Relaxed structures from a DFT study of P on N's site at the threading edge (a-type) dislocation in GaN (P63mc)

They can include metastable forms and reference structures, such as a clean host or a free molecule. Learned potentials proposed many of the starting structures, and made any amorphous part.

The defect in the dipole's cell (Ga340N339P, charge -2), relaxed in r2SCAN:
680
Lattice="27.1075 0 -0.0001 1.6682 27.6389 -0.0003 0 0 10.3674" pbc="T T T"
Ga 19.413 0.18 -0.001
Ga 16.013 0.375 0.008
Ga 12.628 0.56 0.005
Ga 5.889 0.696 0.001
Ga 9.249 0.712 0.003
Ga 21.112 2.888 -0.001
Ga 17.798 2.956 0.001
Ga 14.435 3.128 0.003
Ga 4.114 3.278 0
Ga 11.031 3.332 0.002
Ga 7.577 3.471 0.003
Ga 19.51 5.642 0
Ga 22.756 5.622 -0.001
Ga 21.16 8.383 0.002
Ga 24.292 8.397 0.001
Ga 18.04 8.454 0.003
Ga 27.405 8.503 0.001
Ga 14.961 8.602 0.003
Ga 3.339 8.709 0.002
Ga 11.957 8.814 0.001
Ga 19.649 11.201 0.004
Ga 22.715 11.154 0.001
Ga 25.777 11.228 0
Ga 16.625 11.357 0.003
Ga 13.636 11.559 0.002
Ga 18.197 14.112 0.002
Ga 15.218 14.321 0.003
Ga 12.235 14.53 0.004
Ga 6.122 14.61 -0.001
Ga 9.192 14.642 0.001
Ga 22.726 16.618 0.001
Ga 19.757 16.822 0.001
Ga 16.805 17.084 0.004
Ga 13.797 17.265 0.006
Ga 7.657 17.408 0.001
Ga 10.743 17.384 0.005
Ga 18.489 19.837 0.008
Ga 15.444 19.996 0.008
Ga 6.074 20.147 -0.001
Ga 12.344 20.119 0.006
Ga 9.212 20.173 0.003
Ga 20.374 22.595 0.047
Ga 17.278 22.664 0.003
Ga 14.056 22.815 0.003
Ga 10.831 22.902 0.002
Ga 22.713 25.011 0.01
Ga 19.239 25.283 0.021
Ga 15.872 25.438 0.006
Ga 9.229 25.641 0.001
Ga 12.536 25.588 0.003
Ga 21.358 19.363 0.269
P 22.308 21.478 0.427
N 24.294 8.4 1.95
N 27.408 8.514 1.949
N 3.343 8.728 1.942
N 11.942 8.835 1.94
N 6.176 9.136 1.899
N 9.128 9.214 1.89
N 19.653 11.207 1.945
N 22.715 11.161 1.941
N 25.769 11.244 1.94
N 1.669 11.447 1.939
N 16.628 11.37 1.948
N 13.638 11.577 1.944
N 4.601 11.764 1.928
N 10.703 11.848 1.927
N 7.642 11.928 1.923
N 21.199 13.933 1.929
N 24.227 13.967 1.928
N 18.203 14.119 1.943
N 27.219 14.166 1.93
N 15.224 14.337 1.946
N 3.074 14.45 1.933
N 12.244 14.548 1.941
N 6.11 14.625 1.935
N 9.192 14.655 1.937
N 22.707 16.652 1.916
N 19.755 16.819 1.929
N 25.679 16.858 1.906
N 16.804 17.092 1.945
N 1.531 17.158 1.927
N 4.569 17.339 1.936
N 13.798 17.279 1.946
N 7.652 17.416 1.942
N 10.743 17.393 1.945
N 24.021 19.461 1.865
N 18.55 19.806 1.946
N 26.98 19.853 1.916
N 2.952 20.042 1.934
N 6.072 20.147 1.944
N 9.211 20.174 1.949
N 20.331 22.495 1.939
N 25.056 22.472 1.873
N 17.228 22.646 1.949
N 28.245 22.668 1.928
N 4.373 22.822 1.944
N 22.774 0.142 1.967
N 19.421 0.154 1.969
N 16.01 0.345 1.972
N 26.19 0.31 1.959
N 2.493 0.5 1.962
N 12.622 0.536 1.969
N 5.888 0.678 1.97
N 9.243 0.697 1.972
N 17.8 2.936 1.967
N 21.113 2.873 1.963
N 24.429 2.906 1.963
N 0.698 3.049 1.962
N 14.431 3.103 1.969
N 4.114 3.248 1.968
N 11.027 3.303 1.972
N 7.574 3.464 1.984
N 19.508 5.635 1.961
N 22.758 5.613 1.959
N 16.244 5.735 1.964
N 26.029 5.675 1.96
N 2.247 5.829 1.965
N 12.927 5.912 1.968
N 5.662 6.099 1.977
N 9.512 6.19 1.977
N 21.16 8.385 1.951
N 18.037 8.46 1.953
N 14.952 8.616 1.952
N 15.455 19.996 1.952
N 12.344 20.121 1.952
N 14.031 22.809 1.956
N 7.603 22.9 1.953
N 10.821 22.896 1.956
N 22.766 24.963 1.978
N 19.233 25.236 1.981
N 26.271 25.212 1.95
N 2.565 25.407 1.951
N 15.855 25.418 1.965
N 5.916 25.565 1.958
N 9.225 25.626 1.963
N 12.525 25.574 1.965
Ga 22.519 18.478 2.547
Ga 23.636 21.274 2.478
Ga 19.446 2.001 2.594
Ga 22.768 1.992 2.591
Ga 26.143 2.141 2.591
Ga 16.08 2.17 2.6
Ga 2.442 2.332 2.595
Ga 12.692 2.369 2.6
Ga 5.875 2.53 2.6
Ga 9.277 2.552 2.601
Ga 21.126 4.713 2.594
Ga 24.402 4.746 2.593
Ga 17.855 4.776 2.595
Ga 0.616 4.88 2.594
Ga 14.543 4.933 2.597
Ga 4.006 5.076 2.601
Ga 11.156 5.138 2.601
Ga 7.557 5.321 2.639
Ga 19.576 7.475 2.597
Ga 22.731 7.453 2.595
Ga 25.887 7.513 2.595
Ga 16.441 7.573 2.598
Ga 1.905 7.651 2.597
Ga 13.352 7.73 2.599
Ga 4.941 7.862 2.6
Ga 10.357 7.939 2.597
Ga 21.172 10.222 2.596
Ga 24.263 10.237 2.594
Ga 18.096 10.3 2.598
Ga 27.331 10.352 2.594
Ga 15.066 10.461 2.598
Ga 3.239 10.567 2.592
Ga 12.076 10.672 2.594
Ga 6.161 10.934 2.594
Ga 9.158 10.993 2.592
Ga 19.656 13.039 2.596
Ga 22.718 12.989 2.59
Ga 25.771 13.076 2.588
Ga 16.655 13.215 2.597
Ga 1.67 13.287 2.587
Ga 13.672 13.423 2.595
Ga 4.634 13.58 2.592
Ga 7.658 13.726 2.594
Ga 10.695 13.656 2.596
Ga 21.187 15.744 2.589
Ga 24.237 15.79 2.585
Ga 18.217 15.962 2.607
Ga 27.232 16.002 2.579
Ga 15.251 16.187 2.596
Ga 3.094 16.281 2.586
Ga 6.127 16.444 2.592
Ga 12.246 16.376 2.597
Ga 9.195 16.474 2.596
Ga 19.98 18.67 2.581
Ga 25.59 18.676 2.569
Ga 16.948 18.938 2.596
Ga 1.462 18.995 2.574
Ga 13.872 19.115 2.596
Ga 4.535 19.169 2.586
Ga 7.648 19.244 2.592
Ga 10.768 19.223 2.595
Ga 18.809 21.649 2.626
Ga 26.694 21.674 2.58
Ga 15.607 21.834 2.597
Ga 2.79 21.869 2.577
Ga 6.006 21.978 2.586
Ga 9.214 22.007 2.591
Ga 12.413 21.956 2.594
Ga 20.886 24.142 2.632
Ga 24.596 24.245 2.568
Ga 17.504 24.457 2.588
Ga 28.02 24.485 2.572
Ga 14.162 24.639 2.592
Ga 4.274 24.651 2.583
Ga 7.584 24.735 2.589
Ga 10.867 24.731 2.592
Ga 22.751 26.844 2.589
Ga 19.34 27.038 2.607
Ga 26.183 27.036 2.586
Ga 2.493 27.233 2.587
Ga 15.948 27.242 2.597
Ga 5.89 27.403 2.591
Ga 12.574 27.413 2.595
Ga 9.238 27.47 2.594
Ga 7.674 8.435 2.722
N 23.704 21.259 4.354
N 19.579 7.475 4.544
N 22.731 7.455 4.543
N 25.882 7.514 4.54
N 1.891 7.645 4.536
N 16.451 7.567 4.543
N 13.376 7.716 4.538
N 4.915 7.841 4.529
N 10.399 7.911 4.524
N 7.684 8.148 4.518
N 21.171 10.213 4.538
N 24.267 10.228 4.535
N 18.093 10.286 4.54
N 27.34 10.338 4.534
N 15.063 10.44 4.54
N 3.253 10.546 4.532
N 12.071 10.65 4.533
N 6.18 10.888 4.513
N 9.148 10.954 4.508
N 19.652 13.024 4.533
N 22.718 12.978 4.527
N 25.783 13.061 4.525
N 16.645 13.192 4.54
N 1.694 13.261 4.527
N 13.656 13.395 4.537
N 4.656 13.552 4.524
N 10.682 13.631 4.527
N 7.663 13.702 4.522
N 21.183 15.749 4.518
N 24.239 15.781 4.511
N 18.214 15.942 4.545
N 27.257 15.973 4.516
N 15.231 16.153 4.539
N 3.115 16.255 4.525
N 6.137 16.426 4.529
N 12.23 16.352 4.537
N 9.19 16.456 4.533
N 22.63 18.507 4.465
N 25.663 18.649 4.485
N 19.835 18.674 4.514
N 16.867 18.906 4.537
N 1.496 18.974 4.515
N 13.837 19.096 4.542
N 4.548 19.156 4.531
N 7.647 19.234 4.537
N 10.754 19.211 4.541
N 26.712 21.682 4.537
N 2.799 21.874 4.536
N 6.007 21.983 4.542
N 9.209 22.01 4.547
N 24.594 24.298 4.54
N 28.025 24.52 4.539
N 4.277 24.675 4.546
N 19.443 2.031 4.56
N 22.774 2.023 4.556
N 16.083 2.194 4.561
N 26.148 2.176 4.553
N 2.446 2.369 4.558
N 12.69 2.402 4.564
N 5.877 2.556 4.569
N 9.274 2.576 4.571
N 21.128 4.73 4.553
N 17.857 4.794 4.554
N 24.403 4.767 4.551
N 0.614 4.905 4.552
N 14.551 4.951 4.556
N 4.004 5.106 4.563
N 11.161 5.163 4.564
N 7.565 5.333 4.596
N 18.712 21.629 4.556
N 15.576 21.833 4.554
N 12.399 21.957 4.55
N 20.959 24.181 4.584
N 17.495 24.499 4.555
N 10.863 24.748 4.555
N 14.154 24.662 4.557
N 7.584 24.753 4.551
N 22.758 26.892 4.563
N 19.352 27.052 4.569
N 26.191 27.076 4.552
N 2.499 27.273 4.55
N 15.943 27.28 4.56
N 5.894 27.432 4.556
N 12.569 27.441 4.561
N 9.237 27.493 4.56
Ga 22.692 16.737 5.146
Ga 24.077 19.559 5.08
Ga 26.995 19.849 5.15
Ga 24.905 22.44 5.127
Ga 19.416 0.164 5.185
Ga 22.766 0.158 5.177
Ga 16.032 0.342 5.189
Ga 26.182 0.335 5.18
Ga 2.49 0.531 5.182
Ga 12.633 0.556 5.188
Ga 5.89 0.697 5.185
Ga 9.25 0.712 5.187
Ga 17.8 2.949 5.185
Ga 21.11 2.883 5.183
Ga 24.426 2.925 5.181
Ga 0.694 3.076 5.183
Ga 14.442 3.117 5.186
Ga 4.114 3.279 5.184
Ga 11.034 3.33 5.185
Ga 7.577 3.471 5.186
Ga 19.51 5.641 5.183
Ga 22.755 5.621 5.183
Ga 16.252 5.74 5.182
Ga 26.022 5.687 5.181
Ga 2.239 5.842 5.178
Ga 12.941 5.917 5.177
Ga 5.665 6.119 5.175
Ga 9.512 6.222 5.172
Ga 21.16 8.385 5.186
Ga 24.291 8.4 5.184
Ga 18.041 8.455 5.187
Ga 27.403 8.507 5.185
Ga 14.962 8.602 5.187
Ga 3.338 8.71 5.186
Ga 11.957 8.811 5.184
Ga 6.214 9.082 5.169
Ga 9.109 9.16 5.163
Ga 19.652 11.208 5.187
Ga 22.714 11.164 5.184
Ga 25.771 11.24 5.182
Ga 1.678 11.43 5.182
Ga 16.627 11.36 5.188
Ga 13.636 11.557 5.186
Ga 4.623 11.738 5.179
Ga 10.691 11.822 5.181
Ga 7.648 11.905 5.179
Ga 21.197 13.958 5.184
Ga 24.224 13.978 5.175
Ga 18.204 14.121 5.189
Ga 27.231 14.153 5.176
Ga 15.218 14.318 5.187
Ga 3.091 14.43 5.179
Ga 12.235 14.529 5.187
Ga 6.12 14.61 5.182
Ga 9.191 14.641 5.185
Ga 19.776 16.893 5.188
Ga 25.681 16.858 5.166
Ga 1.539 17.143 5.17
Ga 16.801 17.08 5.188
Ga 4.574 17.328 5.18
Ga 13.796 17.264 5.189
Ga 7.655 17.408 5.185
Ga 10.742 17.383 5.188
Ga 18.465 19.818 5.176
Ga 21.329 19.84 5.202
Ga 2.952 20.038 5.172
Ga 15.433 19.997 5.188
Ga 6.071 20.146 5.181
Ga 12.338 20.119 5.189
Ga 9.209 20.173 5.186
Ga 20.616 22.198 5.227
Ga 17.265 22.661 5.198
Ga 28.223 22.684 5.168
Ga 4.364 22.834 5.177
Ga 14.043 22.817 5.19
Ga 7.602 22.91 5.183
Ga 10.826 22.903 5.187
Ga 22.729 24.982 5.177
Ga 19.292 25.166 5.192
Ga 26.243 25.224 5.17
Ga 2.553 25.434 5.175
Ga 15.881 25.433 5.186
Ga 5.913 25.585 5.181
Ga 9.229 25.642 5.185
Ga 12.536 25.588 5.186
N 24.148 19.485 7.023
N 22.773 0.145 7.148
N 26.182 0.3 7.144
N 2.49 0.497 7.146
N 21.113 2.874 7.147
N 24.429 2.906 7.146
N 0.696 3.046 7.147
N 19.508 5.637 7.145
N 22.758 5.614 7.143
N 16.244 5.737 7.148
N 26.029 5.675 7.144
N 2.247 5.827 7.148
N 21.16 8.388 7.135
N 24.294 8.402 7.133
N 18.038 8.464 7.137
N 27.408 8.512 7.131
N 14.953 8.62 7.136
N 3.344 8.727 7.126
N 11.942 8.835 7.123
N 6.176 9.136 7.083
N 9.128 9.214 7.074
N 19.655 11.216 7.128
N 22.714 11.166 7.124
N 25.77 11.24 7.122
N 1.67 11.444 7.122
N 16.633 11.38 7.132
N 13.64 11.579 7.128
N 4.602 11.764 7.112
N 10.704 11.848 7.111
N 7.642 11.928 7.107
N 21.201 13.955 7.115
N 24.232 13.958 7.106
N 18.216 14.147 7.129
N 27.224 14.161 7.113
N 15.227 14.341 7.13
N 3.076 14.449 7.117
N 12.245 14.548 7.125
N 6.111 14.625 7.118
N 9.193 14.655 7.121
N 22.73 16.645 7.07
N 19.797 16.924 7.133
N 25.695 16.852 7.096
N 16.805 17.105 7.13
N 1.54 17.16 7.112
N 4.573 17.341 7.12
N 13.8 17.28 7.131
N 7.654 17.416 7.126
N 10.744 17.394 7.129
N 18.486 19.842 7.128
N 27.035 19.859 7.088
N 2.969 20.047 7.114
N 15.434 20.005 7.133
N 6.077 20.149 7.126
N 12.338 20.123 7.135
N 9.21 20.175 7.132
N 24.815 22.391 7.109
N 20.51 22.498 7.138
N 17.265 22.661 7.149
N 28.195 22.664 7.122
N 4.358 22.821 7.131
N 14.041 22.811 7.144
N 7.599 22.9 7.137
N 10.823 22.896 7.141
N 19.227 25.242 7.147
N 26.242 25.178 7.137
N 2.555 25.4 7.136
N 15.856 25.421 7.148
N 5.912 25.563 7.142
N 9.224 25.626 7.147
N 12.525 25.574 7.148
N 19.42 0.16 7.155
N 16.008 0.348 7.151
N 12.621 0.537 7.153
N 5.887 0.678 7.153
N 9.242 0.697 7.156
N 17.799 2.939 7.151
N 14.43 3.105 7.151
N 4.113 3.246 7.152
N 11.026 3.304 7.156
N 7.573 3.464 7.167
N 12.927 5.914 7.151
N 5.662 6.098 7.161
N 9.512 6.191 7.16
N 21.499 19.708 7.177
N 22.753 24.991 7.156
Ga 22.719 18.417 7.733
Ga 25.672 18.678 7.723
Ga 23.359 21.097 7.69
Ga 18.899 21.676 7.736
Ga 26.611 21.653 7.713
Ga 24.535 24.222 7.746
Ga 19.445 2.007 7.777
Ga 22.77 1.993 7.774
Ga 26.14 2.135 7.774
Ga 16.078 2.174 7.78
Ga 2.44 2.33 7.779
Ga 12.691 2.371 7.783
Ga 5.874 2.529 7.784
Ga 9.277 2.552 7.785
Ga 21.126 4.714 7.777
Ga 24.402 4.746 7.776
Ga 17.854 4.779 7.779
Ga 0.615 4.877 7.777
Ga 14.543 4.935 7.78
Ga 4.005 5.075 7.785
Ga 11.156 5.139 7.784
Ga 7.556 5.32 7.823
Ga 19.576 7.478 7.78
Ga 22.731 7.455 7.778
Ga 25.886 7.513 7.778
Ga 1.905 7.649 7.781
Ga 16.442 7.575 7.781
Ga 13.353 7.733 7.782
Ga 4.942 7.861 7.784
Ga 10.358 7.94 7.78
Ga 21.172 10.226 7.778
Ga 24.262 10.238 7.776
Ga 18.098 10.306 7.781
Ga 27.333 10.35 7.777
Ga 15.07 10.466 7.781
Ga 3.24 10.565 7.776
Ga 12.078 10.673 7.777
Ga 6.162 10.934 7.777
Ga 9.159 10.993 7.776
Ga 22.717 12.995 7.771
Ga 19.661 13.051 7.777
Ga 25.776 13.069 7.769
Ga 16.665 13.231 7.779
Ga 1.674 13.283 7.771
Ga 13.675 13.425 7.778
Ga 4.637 13.579 7.776
Ga 7.659 13.726 7.778
Ga 10.697 13.656 7.779
Ga 21.196 15.778 7.761
Ga 24.253 15.772 7.753
Ga 18.247 16.004 7.769
Ga 27.247 15.994 7.76
Ga 15.257 16.19 7.779
Ga 3.101 16.279 7.769
Ga 6.13 16.444 7.776
Ga 12.248 16.376 7.78
Ga 9.196 16.474 7.779
Ga 19.95 18.807 7.794
Ga 1.493 18.999 7.76
Ga 16.925 18.956 7.776
Ga 13.864 19.118 7.779
Ga 4.545 19.171 7.77
Ga 7.65 19.244 7.775
Ga 10.766 19.224 7.779
Ga 15.629 21.837 7.773
Ga 2.765 21.868 7.756
Ga 5.999 21.979 7.769
Ga 9.214 22.007 7.775
Ga 12.419 21.957 7.777
Ga 20.886 24.21 7.759
Ga 17.506 24.473 7.77
Ga 28.004 24.48 7.759
Ga 4.268 24.65 7.766
Ga 14.163 24.641 7.775
Ga 7.582 24.735 7.773
Ga 10.867 24.732 7.776
Ga 22.753 26.859 7.772
Ga 19.335 27.048 7.774
Ga 26.172 27.018 7.764
Ga 2.489 27.228 7.77
Ga 15.947 27.246 7.778
Ga 5.888 27.401 7.774
Ga 12.574 27.413 7.779
Ga 9.237 27.469 7.778
Ga 7.675 8.434 7.905
N 19.444 2.043 9.743
N 22.776 2.028 9.74
N 16.074 2.216 9.742
N 26.148 2.175 9.736
N 2.445 2.368 9.741
N 12.687 2.405 9.747
N 21.128 4.733 9.736
N 17.856 4.799 9.738
N 24.404 4.768 9.735
N 0.614 4.904 9.736
N 14.547 4.958 9.739
N 4.005 5.105 9.746
N 11.159 5.164 9.748
N 19.578 7.475 9.728
N 22.732 7.455 9.726
N 25.884 7.512 9.724
N 1.893 7.643 9.72
N 16.45 7.569 9.727
N 13.374 7.719 9.721
N 4.916 7.84 9.713
N 10.399 7.912 9.708
N 7.685 8.147 9.702
N 21.171 10.209 9.721
N 24.269 10.223 9.718
N 18.09 10.284 9.723
N 27.345 10.331 9.717
N 15.062 10.44 9.723
N 3.256 10.544 9.715
N 12.071 10.651 9.716
N 6.182 10.887 9.696
N 9.148 10.954 9.691
N 19.646 13.016 9.714
N 22.723 12.967 9.709
N 25.796 13.043 9.707
N 16.641 13.19 9.72
N 1.701 13.257 9.711
N 13.656 13.397 9.721
N 4.659 13.552 9.708
N 10.682 13.632 9.711
N 7.664 13.702 9.706
N 21.188 15.723 9.693
N 24.273 15.735 9.685
N 18.201 15.932 9.707
N 27.275 15.962 9.697
N 15.235 16.159 9.723
N 3.122 16.254 9.708
N 6.14 16.426 9.713
N 12.233 16.354 9.72
N 9.192 16.457 9.717
N 22.711 18.37 9.677
N 25.705 18.632 9.657
N 19.841 18.651 9.743
N 16.896 18.922 9.727
N 1.506 18.974 9.704
N 13.847 19.099 9.728
N 4.552 19.157 9.715
N 7.65 19.235 9.722
N 10.759 19.212 9.726
N 23.646 21.21 9.654
N 18.798 21.65 9.706
N 26.696 21.66 9.676
N 15.604 21.832 9.732
N 2.79 21.871 9.715
N 6.005 21.983 9.725
N 9.212 22.01 9.73
N 12.41 21.957 9.733
N 24.576 24.285 9.719
N 20.881 24.377 9.728
N 17.493 24.512 9.744
N 28.017 24.514 9.725
N 4.274 24.673 9.73
N 10.863 24.747 9.738
N 14.155 24.662 9.74
N 7.583 24.752 9.735
N 22.761 26.907 9.749
N 19.326 27.121 9.741
N 26.187 27.076 9.73
N 2.497 27.27 9.733
N 15.938 27.286 9.744
N 5.893 27.431 9.74
N 12.567 27.44 9.745
N 9.237 27.492 9.743
N 5.877 2.555 9.753
N 9.274 2.576 9.755
N 7.564 5.333 9.78
Ga 9.109 9.16 10.346
Ga 25.7 16.829 10.347
Ga 24.13 19.417 10.319
Ga 27.014 19.843 10.346
Ga 25.015 22.47 10.299
Ga 28.219 22.677 10.341
Ga 22.767 0.167 10.364
Ga 26.182 0.336 10.362
Ga 2.489 0.529 10.366
Ga 24.428 2.927 10.365
Ga 0.694 3.075 10.366
Ga 16.25 5.742 10.366
Ga 26.023 5.686 10.364
Ga 2.24 5.841 10.362
Ga 12.938 5.921 10.361
Ga 5.666 6.118 10.359
Ga 9.51 6.223 10.356
Ga 6.214 9.081 10.353
Ga 1.681 11.427 10.366
Ga 4.625 11.737 10.363
Ga 10.691 11.823 10.365
Ga 7.648 11.905 10.363
Ga 21.194 13.932 10.365
Ga 24.239 13.944 10.364
Ga 27.238 14.144 10.361
Ga 3.095 14.429 10.363
Ga 1.548 17.139 10.356
Ga 4.579 17.328 10.364
Ga 2.96 20.038 10.36
Ga 4.362 22.833 10.358
Ga 7.602 22.909 10.366
Ga 26.241 25.234 10.354
Ga 2.552 25.432 10.359
Ga 5.913 25.584 10.364
